First-principles data

thermal Ru ALD on a Ru(0001) substrate with CpRuMe(CO)2 as the precursor and O$_3$ followed by H$_2$ as co-reactants (doses: 10 Pa for 2 s then 100 Pa for 10 s then 100 Pa for 10 s, with 5 s purges) was studied in a mean-field microkinetic model on r2SCAN+rVV10//rev-vdW-DF2 (worse than guessing on published processes) (remark: this model missed its lab check; the model has no sink for the precursor's carbon, so any that stays limits growth; no growth of Ru, with solid RuO2 favoured; that may be false, as this functional puts deposition too far uphill), where its net Ru growth per cycle (100 °C) equals 0.00 atoms/nm².